DFT results

| formula | symmetry | case | functional | remark | formation enthalpy [eV] |
|---|---|---|---|---|---|
| Y<sub>3</sub>Sc<sub>4</sub>InN<sub>8</sub> | Cm | neutral Sc-on-Y antisite defect (ScY) (site 1 of 3), relative to the pure elements, supercell of 32 atoms | mBEEF | doubtful: it includes the strain energy of another functional's geometry | -0.40 |
| Mg<sub>2</sub>LaZn<sub>4</sub> | I4/mmm | neutral native La interstitial (La<sub>i</sub>), relative to the pure elements, supercell of 28 atoms | rMS-RPBEl | doubtful: it includes the strain energy of another functional's geometry | 5.24 |
| MgRu<sub>6</sub>As<sub>4</sub> | P-6m2 | neutral Mg-on-As antisite defect (MgAs) (6-fold site), relative to the pure elements, supercell of 33 atoms | PET-OMAD-S (machine-learned potential) | - | 2.53 |
| Mg2ZrRh | C2/m | neutral Rh vacancy, 32-atom cell, from the pure elements | r2SCAN+rVV10 | - | 2.39 |
| ordered In<sub>0.5</sub>Ga<sub>0.5</sub>Se<sub>0.25</sub>Te<sub>0.75</sub> | P3m1 | neutral vacancy on the Se sublattice (VSe), relative to the pure elements, supercell of 32 atoms | LDA | doubtful: it includes the strain energy of another functional's geometry | 2.24 |
| Mg4ZrNb3N8 | R-3m | neutral N vacancy (next to 3 Mg, 2 Nb and 1 Zr), 32-atom cell, from the pure elements | MACE-MPA-0 (machine-learned potential) | - | 2.53 |
| Pb<sub>3</sub>TeO<sub>4</sub>I<sub>2</sub> | C2 | neutral I-on-Pb antisite defect (IPb) (site 2 of 3), relative to the pure elements, supercell of 30 atoms | LDA | doubtful: it includes the strain energy of another functional's geometry | 2.81 |
| Rb<sub>2</sub>Zn<sub>2</sub>OS<sub>2</sub> | C2/m | neutral vacancy on the Rb sublattice (VRb), relative to the pure elements, supercell of 28 atoms | PBEsol | - | 3.25 |
| ZrNbCu<sub>2</sub>Si<sub>4</sub> | P4mm | neutral Cu-on-Si antisite defect (CuSi) (next to 4 Cu and 4 Zr), relative to the pure elements, supercell of 32 atoms | PET-OMat-S (machine-learned potential) | - | 1.23 |
| SrCu<sub>3</sub>O<sub>4</sub> | Pm-3n | neutral vacancy on the Cu sublattice (VCu), relative to the pure elements, supercell of 32 atoms | vdW-DF-cx | doubtful: it includes the strain energy of another functional's geometry | 1.43 |
| ScSb | P63/mmc | neutral Sc-on-Sb antisite (site 2 of 2), 32-atom cell, Sb-rich | HSE06 | doubtful: it includes the strain energy of another functional's geometry | 7.05 |
| TiPbO4 | I41md | neutral O vacancy (next to 1 Pb and 2 Ti), 24-atom cell, from the pure elements | HSE06 | doubtful: it includes the strain energy of another functional's geometry | 1.24 |
| Mg<sub>6</sub>VCrO<sub>8</sub> | P4/mmm | neutral vacancy on the Mg sublattice (v<sub>Mg</sub>) (site 1 of 3), relative to the pure elements, supercell of 32 atoms | r2SCAN-L | doubtful: it includes the strain energy of another functional's geometry | 1.09 |
| MnIrPt2 | P4/mmm | neutral Mn-on-Pt antisite, 32-atom cell, from the pure elements | LDA | doubtful: it includes the strain energy of another functional's geometry | 0.30 |
| ordered TiSnS<sub>0.5</sub>Se<sub>3.5</sub> | P3m1 | neutral S-on-Se antisite defect (SSe) (site 7 of 7), relative to the pure elements, supercell of 36 atoms | LDA | doubtful: it includes the strain energy of another functional's geometry | -0.37 |
| Si | P222<sub>1</sub> | neutral vacancy (VSi) (site 5 of 7), relative to the pure elements, supercell of 72 atoms | r²SCAN | - | 3.79 |